Computed values

## H1 In1 S2 (R3m)
DD-RSH-CAM with spin-orbit coupling results
calculated excess of the least direct gap over the band gap by DD-RSH-CAM: 0.11 eV

## Br4 La1 Na3 O1 (P4/nmm)
r²SCAN results
electronic permittivity by r2SCAN: 3.12

## PI3 (P63cm)
rev-vdW-DF2 results
magnetic moment: 0.00 μB/atom

## Na2SrCdBi2 (Pmc21)
r²SCAN results
formation energy: -0.67 eV/atom

## KNaTa2O6 (R3)
r²SCAN results
calculated band gap: 2.80 eV

## Cd1 Li2 Sb2 Zn1 (P-4m2)
r2SCAN, on the structure from r2SCAN+rVV10 results
electronic permittivity in r2SCAN: 15.22

## Li2 O5 Se2 (C2), temperature: 300
Boltzmann equation in PET-MAD, on a structure that the potential relaxed and DFT didn't results
mean lattice thermal conductivity at 300 K by the Boltzmann equation in a learned potential: 2.31 W/(m K)
lattice thermal conductivity in its best direction at 300 K by the Boltzmann equation in a learned potential: 3.77 W/(m K)
lattice thermal conductivity in its worst direction at 300 K by the Boltzmann equation in a learned potential: 1.54 W/(m K)
ratio of the best direction's lattice thermal conductivity to the worst's at 300 K by the Boltzmann equation in a learned potential: 2.44
mean lattice thermal conductivity with one isotope of each element at 300 K by the Boltzmann equation in a learned potential: 2.32 W/(m K)
mean width of the phonons, as a share of their frequency, at 300 K by the Boltzmann equation in a learned potential: 3.9 %

## Ba1 In2 Mg2 (I4/mmm)
PBEsol results
density: 4.77 g/cm³
states at Fermi level: 0.47 per eV per atom